DFT results

non-crystalline In–Ga–Zn oxide with [In]:[Ga]:[Zn] = 2:1:3, O atom (bonded to 2 In and 2 Zn; 2.96 Å from the defect) at interstitial H (charge +1; as a hydroxyl; nearest metals Zn at 2.4 Å, Zn at 2.4 Å, In at 2.5 Å, In at 2.6 Å and In at 2.7 Å) / LAK on r2SCAN geometries (remark: such values missed their lab check; a learned potential made the glass) / nuclear quadrupole coupling constant C_Q of ¹⁷O: 3.82 MHz
first transition state in the aqueous cleavage of the Si-O bond of Si(CH=CH2)(CH3)2-OSiH3 (a cluster model of a silylated oxide or low-k film) by OH⁻, 3 further explicit waters, etchant at 1 mol/L, associative path; at this point: Si-O forms / B3LYP-D4/C-PCM / Si-O bond distance (bond to the leaving group): 1.734 Å / magnitude of the imaginary wavenumber: 94 cm^-1 / r(Si–O, forming): 2.485 Å / angle of the bond being formed to the leaving-group bond: 177 deg
V_Ge near the interface of SiO2 on a strain-relaxed Si0.25Ge0.75(001) substrate, 6.1 Å from interface 2 on the Si0.25Ge0.75 side, at a site with 3 Ge and 1 Si nearest neighbours / r2SCAN meta-GGA (remark: one site in one model; a nearby site is lower; a lower state of another sort isn't counted; the same calculation in HSE06 missed its lab check) / thermodynamic charge transition level ε(-1/-2) referenced to the Si0.25Ge0.75 valence band maximum: 0.38 eV
NbAl3 (No. 139), vanadium substituting for Al, most favorable crystallographically distinct site, rich conditions limited only by the pure elements or spontaneous vacancies, no other intermetallics or compounds included / RPBE on r2SCAN geometries (remark: not checked against measurements) / dissolution energy of V from bulk V (Nb-rich): 0.69 eV / dissolution energy of V from bulk V (Al-rich): 1.25 eV
SiHCl3* → SiHCl2* + Cl* on Ni-precovered Ni/Si-terminated NiSi(111) (7.8 Ni/nm²), slab cell with a surface area of 1.16 nm² / rev-vdW-DF2 (remark: this method missed its lab check on clean surfaces' barriers; the clean surface was searched harder than the layer; only an estimate, as no saddle converged; it binds differently on the clean surface) / transition-state energy relative to that on the clean surface, both referenced to the gas phase: -1.70 eV
amorphous ternary oxide containing indium and zinc in a mole ratio of 1 to 3, O atom (bonded to 1 In and 3 Zn at 1.95 to 2.08 Å) (the lower in coupling of 2 such), sample 5, generated by quenching, no defect introduced / r2SCAN with semicore states (remark: such values missed their lab check; a learned potential made the glass) / nuclear quadrupole coupling constant C_Q of ¹⁷O: 1.62 MHz
magnesium- and zirconium-codoped wurtzite Al0.75Sc0.25N, with 8.33% and 8.33% of cation sites occupied, respectively, σ = 0, Al28Sc12Zr4Mg4N48 SQS (one configuration), homogeneous P reversal, wurtzite → h-BN-like → inverted wurtzite / HSE06 on r2SCAN+rVV10 geometries (remark: not checked against measurements) / transition-state energy for polarization switching, relative to the initial polar state: 51.9 meV per formula unit
the reaction Ru(C6H6)(chd)(g) + 3 [AlH(CH3)2]2(g) → RuAl6(s) + 2 C6H6(g) + H2(g) + 6 CH3(g) + 6 CH4(g), chd: 1,3-cyclohexadiene / rev-vdW-DF2 (remark: this method missed its lab check, putting depositions too far uphill) / electronic energy change of the reaction, ΔE: 5.40 eV / ΔG at 200 °C with each gas at 1 bar: -1.50 eV / ΔG at 300 °C with each gas at 1 bar: -2.84 eV / ΔG at 400 °C with each gas at 1 bar: -4.16 eV
Hhfac adsorbed on Al/Cu-terminated θ-CuAl2(101), Hhfac: hexafluoroacetylacetone (enol) / rev-vdW-DF2 (remark: this method missed its lab check on binding energies) / ΔG_ads (harmonic approximation, 200 °C, 10 Pa): -0.44 eV / ΔG_ads (harmonic approximation, 300 °C, 10 Pa): -0.15 eV / ΔG_ads (harmonic approximation, 400 °C, 10 Pa): 0.14 eV
MoSi2 (No. 180), C40 crystal, shear plane (11-21), shear direction [1-100], cell otherwise free to relax / r2SCAN meta-GGA (remark: treated as a metal, though r2SCAN gives it a small gap) / interatomic distance of the most elongated Mo-Si neighbor pair at 0% applied shear strain: 2.635 Å / interatomic distance of the most elongated Mo-Si neighbor pair at 1.4% applied shear strain: 2.653 Å / interatomic distance of the most elongated Mo-Si neighbor pair at 3.5% applied shear strain: 2.681 Å / interatomic distance of the most elongated Mo-Si neighbor pair at 7% applied shear strain: 2.736 Å / interatomic distance of the most elongated Mo-Si neighbor pair at 10.5% applied shear strain: 2.800 Å / interatomic distance of the most elongated Mo-Si neighbor pair at 14% applied shear strain: 2.879 Å
missing oxygen atom with 2 added hydrogen atoms near the Ge(001)/Al2O3 interface, a-Al2O3 region, 0.4 Å from interface 1 (top face of Ge(001) facing Al2O3) / TASK (remark: one site in one model; one charge is only metastable; the same calculation in HSE06 missed its lab check) / Fermi energy relative to the Ge VBM at which charge states -1 and -2 are equally stable: 0.93 eV
Si0.5Ge0.5(100)-(2×1), with one F on each dimer atom, etch step (*Si)SiF3 + F(g) → *Si• + SiF4(g) (F• breaking the last Si-Si back bond; once the site has reacted with 2 F2), at a site where one Si atom starts bonded to F at 1.56, F at 1.58, F at 1.59, Si at 2.34 Å, 1.22 nm² cell / HSE06-D3(BJ)//r2SCAN+rVV10 (remark: this method missed its lab check on barriers; its electronic state is in doubt; no saddle was found; one random arrangement of the alloy; semilocal DFT tends to lower or remove radicals' barriers) / overall barrier including desorption (largest rise from any state to a later one): 0.46 eV
(Ba, Ta) co-doped monoclinic HfO2 (P21/c) with 6.25% Ba and 12.5% Ta on the cation sites, relaxed lattice parameters and positions (zero stress), one Hf26Ta4Ba2O64 SQS, no configurational averaging / r2SCAN+rVV10 (remark: not checked against measurements) / pseudocubic lattice parameter, shortest axis: 5.134 Å / middle pseudocubic lattice parameter: 5.182 Å / long-axis lattice parameter of the pseudocubic cell: 5.401 Å
reaction Ti(CH3)Cl3(g) → 1/4 TiC(s) + 3/4 TiCl4(g) + 3/4 CH4(g) / r2SCAN+rVV10//rev-vdW-DF2 (remark: this method missed its lab check, putting depositions too far uphill) / electronic energy change of the reaction, ΔE: -0.85 eV / ΔG at 200 °C with each gas at 1 bar: -0.99 eV / ΔG at 300 °C with each gas at 1 bar: -1.01 eV / ΔG at 400 °C with each gas at 1 bar: -1.04 eV
zinc-blende GaAs (F-43m), Si on As's site next to a vacancy of As, charge +2, Cs symmetry / r2SCAN meta-GGA / mean Si–Ga distance over 4 neighbors of the defect Si atom in a 64-site cell with one k-point: 2.366 Å / net integrated spin magnetization: 0 μB
Mg diffusion in the Σ9 symmetric tilt grain boundary of fcc Cu with (221) boundary plane and [1-10] tilt axis / r2SCAN meta-GGA (remark: this method missed its lab check) / excess energy of Mg on a substitutional site over the most favorable Mg configuration there: 0.00 eV / energy of the Mg_Cu–v_Cu pair above the most favourable Mg configuration there: 0.05 eV / excess energy of interstitial or interstitialcy Mg over the most favorable Mg state there: 0.86 eV
non-crystalline In–Ga–Zn oxide with [In]:[Ga]:[Zn] = 2:3:1, Ga atom (bonded to 4 O; 3.65 Å from the defect) at interstitial H (charge -1; as H on metal; nearest metals Zn at 1.6 Å, Ga at 1.7 Å, Ga at 3.2 Å, Ga at 3.5 Å and Zn at 3.6 Å) / LAK on r2SCAN geometries (remark: such values missed their lab check; a learned potential made the glass; usually not the lowest form at this charge) / NQCC C_Q for Ga-71: 23.3 MHz
amorphous In-Ga-Zn oxide (In:Ga:Zn = 3:2:1), In atom (bonded to 5 O and 1 H; to 5 O without the defect; 1.85 Å from the defect) at interstitial H (charge -1; as H on metal; nearest metals Zn at 1.8 Å, In at 1.8 Å, In at 2.7 Å, Zn at 3.3 Å and Zn at 3.3 Å) / r2SCAN meta-GGA (remark: such values missed their lab check, which had only other elements; a learned potential made the glass; usually not the lowest form at this charge) / C_Q(¹¹⁵In): -293 MHz / EFG tensor asymmetry: 0.24
SiHCl3* → SiCl3* + H* step on ZrSi2(021) with Si termination and axes c < a < b / harmonic transition-state theory on r2SCAN+rVV10//rev-vdW-DF2 (remark: the same calculation in rev-vdW-DF2 missed its lab check on barriers) / log10 of the rate constant of the forward reaction in s⁻¹ at 200 °C: 10.1 / log10 of the rate constant of the forward reaction in s⁻¹ at 300 °C: 10.4 / log10 of the rate constant of the forward reaction in s⁻¹ at 400 °C: 10.6 / log10 of the site-normalized backward rate constant in s⁻¹ at unit coverages, 300 °C: -1.8 / base-10 logarithm of the reactive sticking coefficient at 300 °C: -2.4
5-layer stack of InSe in AbbA BccB CaaC BccB CaaC stacking, stacking sequence read from the bottom up, capital letters denote anions / optB86b-vdW (remark: not checked against measurements; sensitive to the choice of valence shells) / interlayer binding energy per interface: 18.84 meV Å⁻²
diamond cubic Si (Fd-3m), Au on Si's site next to Se on Si's site, charge +2, spin 1/2, about Cs symmetry, nucleus: Au with 3 Si at 2.41 to 2.43 Å and 1 Se at 2.71 Å, part of the defect, 2.41 Å from the atom with the most spin / PBEsol on HSE06 geometries / site spin magnetisation (Voronoi-cell integration): 0.140 electrons
amorphous In-Zn oxide (In:Zn = 1:2), In atom (bonded to 5 O and 1 H; to 6 O without the defect; 2.04 Å from the defect) at an O vacancy holding one H (charge -1; as H on metal; the missing O was bonded to 3 In and 1 Zn; nearest metals In at 2.2 Å, In at 2.2 Å, Zn at 2.3 Å, In at 2.3 Å and In at 3.1 Å) / LAK on r2SCAN geometries (remark: such values missed their lab check, which had only other elements; a learned potential made the glass; it may ionize in a larger cell; metals trap two of the electrons, and in HSE06 such forms are almost never as stable as charge +1) / C_Q(¹¹⁵In): -280 MHz
O interstitial close to the Si(001)/Si4O5N2 interface, 5.4 Å into the Si from interface 1, bonded to 2 Si at charge 0 / r2SCAN meta-GGA (remark: one site in one model; shallow levels aren't counted) / thermodynamically stable charge state across the entire band gap of Si: 0.00 e
low-density amorphous structure of InGaZnO4 at 5.53 grams per cubic centimetre, O atom (bonded to 1 Ga and 3 Zn; 3.55 Å from the defect) at interstitial H (charge +1; as a hydroxyl; nearest metals Zn at 2.4 Å, Ga at 2.7 Å, Zn at 2.8 Å, Ga at 2.8 Å and Zn at 2.9 Å) / HSE06 on r2SCAN geometries (remark: such values missed their lab check; a learned potential made the glass; the sign means little, as η is near 1) / nuclear quadrupole coupling constant C_Q of ¹⁷O: 2.41 MHz